According to optB86b-vdW, La4InI5 (C2/m) (species: In, start: crystal) (remark: the crystal is unstable) has an energy to give off solid In of 0.44 eV per In atom.